Relaxed structures from a DFT study of O on N's site near the interface of Al2O3 on GaN(0001)

They can include metastable forms and reference structures, such as a clean host or a free molecule. Learned potentials proposed many of the starting structures, and made any amorphous part.

A periodic cell (Al104Ga150H8N149O159, charge +1), relaxed in HSE06:
570
Lattice="11.037 11.47 0 -11.92 11.47 0 -0.3313 -0.3754 23.6772" pbc="T T T"
N -3.623 5.499 0.043
N 0.788 10.086 0.041
N 0.35 21.565 0.041
N 2.531 4.013 0.07
N -0.527 4.785 0.127
N 8.294 13.928 0.118
N -3.191 13.961 0.12
N 2.069 15.474 0.076
N -0.997 16.266 0.123
N 0.334 1.694 0.196
N 4.764 6.267 0.202
N 6.972 8.54 0.165
N -4.525 8.56 0.153
N -7.581 9.37 0.184
N 3.906 9.361 0.188
N 6.096 11.64 0.234
N -5.384 11.654 0.237
N -0.116 13.163 0.198
N 4.298 17.738 0.164
N 1.683 7.064 0.258
N -1.442 7.836 0.297
N -2.331 10.9 0.28
N 9.155 10.892 0.283
O -4.067 16.988 0.33
N 1.231 18.535 0.253
N -1.888 19.298 0.296
Ga -8.933 10.636 0.745
Ga 2.54 10.626 0.743
Ga -6.765 12.961 0.679
Ga 4.71 12.954 0.674
Ga -9.765 13.674 0.702
Ga 1.712 13.663 0.704
Ga -4.588 15.163 0.747
Ga 6.904 15.211 0.676
Ga 3.861 15.942 0.747
Ga -1.009 3.013 0.776
Ga 4.301 4.47 0.771
Ga 1.221 5.243 0.801
Ga -1.908 6.005 0.804
Ga -4.93 6.753 0.77
Ga 3.468 7.581 0.832
Ga 0.333 8.357 0.838
Ga -5.817 9.833 0.828
Ga 5.662 9.836 0.832
Ga -0.518 11.337 0.8
Ga -1.445 14.48 0.787
Ga 0.78 16.714 0.801
Ga 3.036 19.046 0.818
Ga -0.097 19.839 0.838
Ga -0.955 22.818 0.804
Ga 6.503 6.808 0.863
Ga -2.802 9.089 0.886
Ga 8.687 9.099 0.9
Ga -3.623 12.204 0.857
Ga 7.855 12.205 0.855
Ga -2.282 17.502 0.877
N 2.11 2.209 2.672
N -0.981 2.977 2.724
N 4.303 4.495 2.727
N 1.224 5.267 2.743
N -4.954 6.792 2.729
N -8.94 10.629 2.707
N 2.536 10.624 2.708
N -0.53 11.377 2.741
N 10.951 11.38 2.742
N -6.737 12.921 2.667
N 4.738 12.915 2.663
N 1.665 13.675 2.674
N -1.423 14.449 2.732
N -4.529 15.201 2.708
N 6.947 15.203 2.673
N 3.858 15.964 2.709
N 0.778 16.736 2.741
N -1.872 6.019 2.753
N 6.522 6.798 2.782
N 3.432 7.567 2.764
N 0.347 8.334 2.771
N -2.762 9.097 2.808
N 8.721 9.096 2.816
N -5.835 9.861 2.762
N 5.646 9.858 2.765
N -3.635 12.17 2.78
N 7.843 12.165 2.778
N -2.305 17.493 2.792
N 2.99 19.037 2.754
N -0.093 19.806 2.769
Ga -8.492 12.411 3.346
Ga 2.986 12.408 3.344
Ga 5.192 14.69 3.332
Ga 0.35 1.705 3.361
Ga 2.54 3.981 3.369
Ga -0.543 4.755 3.388
Ga -3.645 5.503 3.36
Ga 4.745 6.277 3.388
Ga 1.663 7.047 3.4
Ga -1.428 7.807 3.392
Ga -4.528 8.571 3.407
Ga 6.955 8.588 3.433
Ga -7.613 9.361 3.374
Ga 3.863 9.363 3.38
Ga 0.791 10.115 3.405
Ga -2.303 10.886 3.404
Ga 9.177 10.894 3.405
Ga -5.416 11.658 3.372
Ga 6.061 11.663 3.371
Ga -0.089 13.166 3.366
Ga -3.192 13.951 3.396
Ga 8.279 13.961 3.371
Ga -6.293 14.686 3.358
Ga 2.104 15.448 3.362
Ga -0.972 16.217 3.414
Ga -4.082 16.974 3.39
Ga 4.317 17.746 3.357
Ga 1.229 18.517 3.396
Ga -1.86 19.29 3.417
Ga 0.353 21.589 3.404
N 0.345 1.696 5.316
N 2.536 3.986 5.324
N -0.54 4.752 5.339
N -3.635 5.518 5.311
N 4.753 6.292 5.33
N 1.659 7.044 5.345
N -1.421 7.809 5.341
N -4.517 8.589 5.349
N -7.615 9.357 5.323
N 3.863 9.359 5.327
N 0.78 10.107 5.347
N 9.182 10.884 5.347
N -5.405 11.653 5.319
N 6.073 11.654 5.317
N -8.498 12.408 5.303
N 2.978 12.407 5.302
N -0.098 13.162 5.321
N -3.183 13.94 5.343
N 8.294 13.943 5.324
N -6.281 14.696 5.308
N 5.197 14.695 5.291
N 2.094 15.454 5.319
N -4.074 16.988 5.33
N 4.314 17.76 5.31
N 1.219 18.512 5.341
N 0.34 21.576 5.344
N 6.965 8.593 5.364
N -2.299 10.883 5.35
N -0.979 16.218 5.356
N -1.86 19.281 5.355
Ga 4.308 4.5 5.939
Ga 4.74 12.92 5.95
Ga 3.87 15.969 5.927
Ga -0.09 -0.082 5.991
Ga 2.1 2.202 5.975
Ga -0.975 2.967 5.976
Ga 1.218 5.263 5.991
Ga -1.873 6.025 5.967
Ga -4.952 6.795 5.952
Ga 6.526 6.8 5.964
Ga 3.424 7.572 5.962
Ga 0.338 8.322 5.991
Ga -2.738 9.092 5.978
Ga 8.744 9.099 5.988
Ga -5.848 9.87 5.964
Ga 5.628 9.876 5.967
Ga -8.936 10.629 5.974
Ga 2.539 10.632 5.978
Ga -0.533 11.385 5.999
Ga -3.637 12.147 5.975
Ga 7.844 12.156 5.962
Ga -6.737 12.915 5.956
Ga 1.66 13.67 5.977
Ga -1.411 14.429 5.992
Ga -4.518 15.207 5.968
Ga 6.96 15.21 5.952
Ga 0.785 16.731 5.995
Ga -2.31 17.496 5.98
Ga 2.989 19.036 5.952
Ga -0.095 19.793 5.994
N 2.093 2.201 7.934
N -0.965 2.956 7.933
N -4.07 3.741 7.9
N 4.311 4.514 7.878
N -1.876 6.021 7.915
N -4.942 6.813 7.896
N 6.538 6.817 7.902
N -8.054 7.571 7.899
N 3.421 7.578 7.907
N 0.343 8.313 7.943
N -2.719 9.091 7.927
N 8.763 9.094 7.931
N -5.851 9.884 7.911
N 5.628 9.884 7.908
N -8.949 10.625 7.92
N 2.527 10.631 7.924
N -11.997 11.374 7.942
N -3.635 12.137 7.926
N 7.852 12.144 7.911
N -6.748 12.92 7.899
N 4.729 12.921 7.895
N 1.651 13.668 7.936
N -1.402 14.419 7.948
N -4.512 15.21 7.913
N 3.868 15.979 7.87
N -2.316 17.492 7.924
N -0.096 19.782 7.942
N 1.212 5.262 7.959
N -0.521 11.374 7.953
N 0.774 16.729 7.962
Ga -2.745 2.457 8.539
Ga 2.566 3.982 8.539
Ga -6.713 6.296 8.49
Ga 4.764 6.305 8.493
Ga -4.506 8.616 8.519
Ga 6.975 8.621 8.52
Ga -7.618 9.36 8.54
Ga 3.859 9.37 8.541
Ga 6.071 11.676 8.549
Ga -3.185 13.921 8.541
Ga -6.293 14.702 8.511
Ga 5.19 14.704 8.506
Ga 2.128 15.445 8.543
Ga 0.339 1.671 8.616
Ga -0.578 4.75 8.578
Ga -3.639 5.527 8.559
Ga 1.672 7.057 8.579
Ga -1.418 7.787 8.585
Ga -10.692 10.085 8.61
Ga 0.787 10.083 8.617
Ga -2.288 10.877 8.585
Ga 9.192 10.885 8.577
Ga -5.417 11.672 8.571
Ga -8.501 12.398 8.575
Ga 2.978 12.402 8.586
Ga -0.092 13.135 8.636
Ga -1.017 16.218 8.581
Ga -4.082 17.002 8.562
Ga 1.235 18.526 8.575
Ga -1.856 19.261 8.587
N -6.698 6.313 10.413
N 4.78 6.328 10.413
N 6.989 8.673 10.449
N -6.299 14.722 10.438
N 5.188 14.722 10.433
N -2.738 2.462 10.475
N 2.6 3.98 10.497
N -3.665 5.531 10.521
N -1.413 7.752 10.536
N -4.496 8.667 10.451
N -7.629 9.368 10.479
N 3.853 9.386 10.478
N -2.266 10.884 10.533
N 9.218 10.892 10.522
N -5.451 11.725 10.526
N 6.056 11.723 10.489
N -8.528 12.389 10.527
N 2.956 12.398 10.542
N -3.181 13.926 10.474
N 2.156 15.442 10.502
N -4.112 17.007 10.522
N -1.852 19.227 10.538
N 0.332 1.637 10.603
N -0.603 4.746 10.552
N 1.699 7.028 10.562
N -10.681 10.02 10.573
N 0.801 10.017 10.581
N -0.095 13.101 10.634
N -1.047 16.215 10.553
N 1.255 18.499 10.555
Ga 1.221 5.215 11.004
Ga -4.532 15.19 11.035
Ga 0.783 16.687 10.994
Ga -1.005 2.933 11.141
Ga -4.089 3.718 11.057
Ga 4.374 4.566 11.066
Ga -4.968 6.867 11.066
Ga 6.509 6.88 11.076
Ga -7.989 7.579 11.085
Ga 3.49 7.6 11.079
Ga -2.71 9.105 11.094
Ga 8.775 9.118 11.087
Ga -5.855 9.917 11.069
Ga 5.632 9.934 11.056
Ga -1.446 14.398 11.136
Ga 3.932 16.021 11.07
Ga 2.109 2.21 11.156
Ga -8.944 10.606 11.198
Ga 2.536 10.616 11.215
Ga -3.645 12.145 11.17
Ga 7.842 12.149 11.168
Ga -6.804 13 11.18
Ga 4.715 12.982 11.156
Ga 1.681 13.684 11.213
Ga -0.102 19.708 11.245
Ga -1.945 6.021 11.273
Ga 0.335 8.233 11.25
Ga -11.989 11.277 11.289
Ga -0.512 11.262 11.306
Ga -2.388 17.495 11.264
H -3.601 12.119 12.71
H 7.891 12.117 12.709
O 1.101 5.008 12.836
O -4.893 7.367 12.834
O 6.589 7.422 12.835
O 0.673 16.508 12.825
O -7.596 7.477 12.887
O 3.903 7.552 12.878
O -2.407 8.946 12.921
O -6.163 9.966 12.884
O 5.339 10.048 12.868
O 4.402 13.327 12.948
O -4.614 14.821 12.853
O 6.876 14.829 12.879
O 4.308 16.203 12.924
O -7.121 16.289 12.906
O -2.83 20.458 12.919
O 1.828 2.409 12.988
O -7.238 13.486 12.954
O -1.068 3.001 13.085
O -2.435 6.127 13.138
O 0.221 7.829 13.15
O -0.247 10.683 13.103
O -8.919 10.821 13.08
O 2.551 10.839 13.1
O 1.405 13.945 13.057
O -1.524 14.473 13.069
O -2.888 17.628 13.122
O -0.681 22.204 13.092
O -0.202 19.336 13.156
Al -3.338 7.658 13.665
Al 5.157 14.736 13.747
Al -6.309 14.807 13.73
Al -3.767 19.169 13.652
Al 0.555 3.547 13.772
Al -6.184 8.353 13.805
Al 5.305 8.444 13.799
Al 0.064 15.072 13.774
Al -2.742 2.91 13.885
Al 4.067 6.116 13.892
Al 0.852 6.366 13.928
Al 4.173 10.974 13.928
Al -3.199 14.357 13.866
Al 3.588 17.512 13.918
Al 0.411 17.858 13.921
Al -7.331 10.846 13.958
Al -0.911 9.175 14.072
Al -1.336 20.698 14.061
Al 1.133 11.076 14.325
Al -10.339 11.155 14.297
Al -8.967 13.826 14.379
Al 2.362 13.859 14.567
O 2.461 6.202 14.724
O -3.243 12.794 14.746
O -4.523 8.608 14.849
O 6.99 8.65 14.846
O 8.226 12.817 14.771
O -0.724 16.706 14.791
O 1.988 17.663 14.767
O -0.261 5.262 14.86
Al -2.116 5.74 14.916
Al -2.571 17.22 14.889
O -7.235 9.385 14.986
O 4.279 9.48 14.963
O -6.371 11.926 14.97
O 5.111 11.961 15.045
O 3.664 15.029 15.011
O -7.774 15.064 14.96
O -6.39 6.833 15.057
O 5.086 6.907 15.067
O -1.857 7.625 15.108
O -2.949 15.503 15.136
O -2.257 19.111 15.089
O 0.451 0.79 15.205
O -2.51 4.036 15.176
O 0.695 9.552 15.236
O -2.042 10.23 15.205
O 9.474 10.282 15.228
O -8.834 12.194 15.175
O -0.002 12.214 15.19
O 2.62 12.208 15.231
O -5.242 14.426 15.185
O 6.207 14.457 15.238
O 0.286 21.112 15.223
O 1.451 3.119 15.29
Al -1.761 11.946 15.36
Al 9.736 12.015 15.384
O 0.869 14.612 15.374
Al -4.885 12.627 15.562
Al 6.599 12.661 15.609
O -3.934 5.956 15.694
O -4.388 17.426 15.652
Al -3.527 9.634 15.921
Al 7.994 9.659 15.932
Al -4.989 7.318 16.128
Al 6.524 7.351 16.11
Al -4.456 15.687 16.232
Al -4.015 4.236 16.287
Al 2.492 6.536 16.456
O -4.224 11.09 16.537
Al -7.407 12.305 16.469
Al 4.075 12.319 16.517
Al 1.976 17.943 16.518
Al 0.69 2.057 16.612
Al 4.118 9.2 16.647
O 7.273 11.097 16.564
Al 0.175 13.403 16.646
Al -0.581 16.478 16.581
Al -0.095 5.193 16.654
Al -7.422 9.142 16.675
Al -7.633 15.423 16.672
Al 3.913 15.416 16.737
O -1.108 1.573 16.809
O 0.779 6.709 16.799
O 2.676 8.231 16.835
O -1.588 12.87 16.842
O -8.917 8.207 16.858
Al 0.95 8.905 16.871
O -2.166 17.282 16.897
O 0.315 17.888 16.926
Al 0.55 20.612 16.879
O -1.71 5.854 16.987
Al -1.907 7.627 17.026
Al -2.275 19.076 16.993
O -3.544 8.292 17.09
O -3.916 19.758 17.067
O -5.771 12.899 17.172
O 5.73 12.918 17.231
O -8.101 13.83 17.267
O 3.377 13.829 17.306
O -6.036 15.974 17.27
O 3.192 5.213 17.387
O -6.173 8.034 17.355
O 5.374 8.095 17.355
O -0.756 8.899 17.449
O -7.509 10.752 17.448
O 5.483 15.985 17.383
O 2.799 16.673 17.424
O -1.127 20.365 17.423
O 0.174 3.682 17.489
O 4.01 10.768 17.488
O -0.495 14.99 17.513
O -3.413 15.274 17.719
O -2.962 3.843 17.771
Al -1.965 2.454 18.028
Al -2.349 13.917 18.004
Al -4.775 11.832 18.053
Al 6.704 11.812 18.081
O 1.064 12.849 18.132
O -10.391 12.92 18.146
O 1.529 9.788 18.458
O -9.927 9.881 18.474
Al -2.822 16.822 18.585
Al -2.416 5.371 18.712
O 8.066 12.63 18.747
O -3.432 12.655 18.741
Al -8.646 13.788 18.941
O -2.224 18.648 18.949
O -1.81 7.22 19.037
Al 2.84 13.779 18.987
Al -6.074 16.103 19.046
Al -6.42 7.677 19.074
Al 5.082 7.694 19.054
Al -1.214 9.311 19.128
Al -1.619 20.815 19.084
O -5.579 10.801 19.237
Al 1.09 11.403 19.184
Al -10.376 11.477 19.21
Al 5.442 16.107 19.209
Al -7.395 10.656 19.349
O 5.929 10.77 19.272
O -0.639 11.023 19.323
O -1.064 22.529 19.283
Al 0.329 3.499 19.356
O 2.165 3.691 19.399
Al 2.933 5.336 19.376
O -6.84 6.012 19.438
O 4.658 6.014 19.366
O 1.654 6.637 19.45
O -7.747 8.818 19.418
O -2.804 10.131 19.39
O 8.708 10.109 19.386
Al 4.104 10.647 19.377
Al -0.151 14.928 19.388
O 1.67 15.141 19.36
O -1.238 16.413 19.449
Al 2.478 16.783 19.376
O -0.918 2.236 19.465
O -0.771 4.971 19.455
O 3.754 8.808 19.455
O -1.385 13.668 19.513
O -4.423 16.697 19.535
O 1.223 18.114 19.467
O -8.524 12.084 19.602
O 2.947 12.053 19.605
Al 1.487 19.921 19.642
O -3.948 5.198 19.716
Al 1.935 8.442 19.658
Al -2.075 11.971 19.682
Al 9.435 11.998 19.69
O 4.349 14.746 19.685
O -7.099 14.773 19.661
Al -0.223 6.675 19.847
Al -0.649 18.131 19.785
O -4.999 8.108 19.947
Al -4.381 9.698 19.874
Al 7.137 9.66 19.875
O 6.509 8.069 19.959
O 0.098 8.497 20.104
O -0.348 19.976 20.058
O -10.344 11.202 21.137
O 1.14 11.162 21.132
O 0.543 3.638 21.307
O 3.094 5.147 21.311
O -7.51 10.623 21.319
O 3.98 10.62 21.336
O -5.193 13.583 21.333
O 0.067 15.1 21.321
Al -4.313 16.619 21.316
O 2.592 16.599 21.305
O -2.623 12.117 21.421
O 8.883 12.105 21.414
O 6.284 13.564 21.351
O 2.034 8.632 21.478
O -9.456 8.659 21.462
O 2.941 13.747 21.546
Al -6.676 14.438 21.538
O 5.356 16.242 21.538
O -1.154 17.795 21.538
O -2.52 3.855 21.591
O -0.713 6.315 21.576
O 7.267 9.718 21.648
O -4.258 9.767 21.644
O -8.485 13.767 21.56
Al 4.788 14.414 21.559
O -3.018 15.389 21.593
O -6.044 16.277 21.597
Al -3.884 5.131 21.656
O -3.476 6.924 21.734
O -6.665 7.645 21.744
Al -8.75 11.935 21.675
Al 2.711 11.916 21.672
Al 2.249 3.654 21.845
O 4.835 7.635 21.761
O -1.467 9.264 21.755
Al 0.468 9.581 21.769
O -3.915 18.311 21.765
O -1.887 20.717 21.763
Al 0.034 21.071 21.771
Al -0.873 4.514 21.92
Al 6.627 8.047 21.905
Al -4.862 8.074 21.893
Al -3.595 13.615 21.909
Al 7.894 13.61 21.913
Al 1.777 15.109 21.86
Al -1.332 16.011 21.91
Al 4.508 5.898 22.023
Al -7.828 9.007 22.005
Al 3.658 8.999 22.006
Al 4.026 17.365 21.977
Al -1.869 7.528 22.15
Al -2.728 10.481 22.137
Al 8.775 10.475 22.141
Al -2.298 18.986 22.148
H -0.019 1.299 22.855
H 1.348 6.722 22.918
H -5.679 11.24 22.895
H 5.795 11.238 22.892
H -0.472 12.77 22.857
H 0.901 18.187 22.912
N -8.827 11.993 23.652
N 2.643 11.98 23.652
N 4.807 14.335 23.651
N -6.648 14.361 23.667
